Q: What does r2SCAN+rVV10 give for P212121 As2O5(100) on Pm-3m BaSnO3(100)?
A: The interface separation energy is 1.25 J/m², the shortest interatomic distance across the interface is 1.67 Å and the interface dipole is 4.08 eV.

Q: What does r2SCAN+rVV10 give for tetragonal barium tungstate (101) on top of polar orthorhombic zirconia(100)?
A: The interface separation energy is 0.637 J/m², the shortest interatomic distance across the interface is 2.19 Å and the interface dipole is -2.08 eV.

Q: What does r2SCAN+rVV10 with HSE06 band edges give for ZrSSe/PtTeSe bilayer?
A: The E_c(ZrSSe) - E_c(PtTeSe) is -0.375 eV.

Task: estimate the r2SCAN+rVV10 result for I41/amd Sn(100) on Pm-3m ScPd3(110), fit 4.
Answer: interface separation energy 2.86 J/m², shortest interatomic distance across the interface 2.62 Å and interfacial contact potential -0.311 eV

Task: estimate the r2SCAN+rVV10 result for tetragonal Sr4P2O(001) on top of hexagonal zinc oxide (10-10).
Answer: interface separation energy 1.54 J/m², shortest interatomic distance across the interface 2.22 Å and interface dipole -1.09 eV

Task: estimate the HSE06 with spin–orbit coupling result for a gallium antimonide/In0.5625Al0.4375As0.5625Sb0.4375 heterostructure on GaSb(001).
Answer: E_c(In0.5625Al0.4375As0.5625Sb0.4375) - E_c(GaSb) -0.189 eV, E_v(GaSb) - E_v(In0.5625Al0.4375As0.5625Sb0.4375) 0.496 eV, calculated band gap of GaSb 0.589 eV and calculated band gap of In0.5625Al0.4375As0.5625Sb0.4375 0.896 eV

Q: What does r2SCAN+rVV10 with HSE06 band edges give for a film of orthorhombic rhodium(III) sulfide (001) on cubic barium stannate (110)?
A: The E_v(Rh2S3) - E_v(BaSnO3) is 1.93 eV and the E_c(Rh2S3) - E_c(BaSnO3) is 0.495 eV.

Task: estimate the r2SCAN+rVV10 result for B1 neodymium monotelluride (100) on top of face-centered cubic platinum(100).
Answer: interface separation energy 3.11 J/m², shortest interatomic distance across the interface 2.61 Å and interfacial contact potential -2.73 eV

Task: estimate the r2SCAN+rVV10 result for P2/c GdTaO4(11-1) on I4/mcm SrS2(100).
Answer: interface separation energy 1.25 J/m², shortest interatomic distance across the interface 2.43 Å and interface dipole -0.0401 eV

Q: What does r2SCAN meta-GGA give for orthorhombic lanthanum zirconium oxide La2ZrO5 in Pnma?
A: The formation energy per atom is -3.74 eV/atom.

Task: estimate the an estimate of the branch point (r2SCAN+rVV10) result for monoclinic barium calcium phosphide Ba2CaP2 in P2_1/c.
Answer: branch-point energy relative to the valence band maximum 0.95 eV

Task: estimate the r2SCAN+rVV10 result for cubic calcium(100) on top of cubic tantalum nitride (100), coincidence cell 2.
Answer: interface separation energy 1.42 J/m², shortest interatomic distance across the interface 2.39 Å and interfacial contact potential -0.276 eV

Task: estimate the r2SCAN+rVV10 result for hexagonal tungsten carbide (10-10) on top of trigonal Ge2As2Te5(0001) (remark: this method failed a lab check: work of separation).
Answer: interface separation energy 0.683 J/m²

Task: estimate the r2SCAN+rVV10 with HSE06 band edges result for a face-centered cubic aluminum(111) contact on cubic TiPtGe(110), coincidence cell 2 (remark: this method failed a lab check: a barrier's change between two metals on one substrate).
Answer: electron barrier height 0.775 eV and hole barrier height 0.730 eV

Task: estimate the r2SCAN+rVV10 result for Pm-3m TmAu(110) on Cmcm ScGe(010).
Answer: interface separation energy 1.74 J/m², shortest interatomic distance across the interface 2.79 Å and interfacial contact potential 0.641 eV

Q: What does r2SCAN meta-GGA give for the interface between Mn3Rh and alumina (remark: a learned potential made the glass; this method failed a lab check: effective work function on HfO₂)?
A: The Φ_m,eff is 4.38 eV.

When Ga on GaAs is measured, the Schottky barrier for electrons is 0.9 eV (single crystal, 2e+17 carriers per cm³, n-type, capacitance-voltage) and the Schottky barrier for holes is 0.56 eV (single crystal, (110) face, in situ cleaved, p-type, UPS).
Q: What does r2SCAN with HSE06 band edges give for a gallium contact to gallium arsenide (110) (remark: this method failed a lab check: a barrier's change between two contacts on one III–V crystal; this method failed a lab check: a barrier's change between two nitrides or other such compounds on Si or Ge)?
A: The electron barrier height is 0.855 eV and the hole barrier height is 0.370 eV.

Q: What does r2SCAN+rVV10 give for trigonal silicon nitride (10-10) on top of cubic silver chloride (100), coincidence cell 2?
A: The interface separation energy is 1.02 J/m², the shortest interatomic distance across the interface is 2.07 Å and the interface dipole is -0.0833 eV.

Task: estimate the r2SCAN+rVV10 result for Fm-3m AgBr(110) on P21/c TaON(111).
Answer: interface separation energy 0.729 J/m², shortest interatomic distance across the interface 2.13 Å and interface dipole 0.218 eV

Task: estimate the r2SCAN+rVV10 with HSE06 band edges result for a film of orthorhombic antimony selenide (100) on monoclinic Gd3BiO3(100) (remark: 4f levels left out).
Answer: E_v(Sb2Se3) - E_v(Gd3BiO3) -1.94 eV and E_c(Sb2Se3) - E_c(Gd3BiO3) -1.22 eV

Q: What does HSE06 with spin–orbit coupling give for an InxGa1−xP (x = 0.5)/InxAl1−xP (x = 0.9375) heterostructure on GaAs(001)?
A: The E_c(In0.9375Al0.0625P) - E_c(In0.5Ga0.5P) is -0.241 eV, the E_v(In0.5Ga0.5P) - E_v(In0.9375Al0.0625P) is -0.123 eV, the calculated band gap of In0.5Ga0.5P is 1.94 eV and the calculated band gap of In0.9375Al0.0625P is 1.58 eV.

Task: estimate the r2SCAN+rVV10 with HSE06 band edges result for a film of monoclinic hafnium triselenide (001) on monoclinic bismuth vanadate (010).
Answer: E_v(HfSe3) - E_v(BiVO4) 1.92 eV and E_c(HfSe3) - E_c(BiVO4) -0.389 eV

Task: estimate the r2SCAN+rVV10 result for Cmcm SrSn(010) on I-42d CdSiAs2(110).
Answer: shortest interatomic distance across the interface 2.93 Å and interface dipole -2.83 eV

Q: What does r2SCAN+rVV10 give for orthorhombic Ru5Si3(010) on top of fcc copper(111), coincidence cell 2?
A: The interface separation energy is 3.39 J/m², the shortest interatomic distance across the interface is 2.29 Å and the interfacial contact potential is -0.399 eV.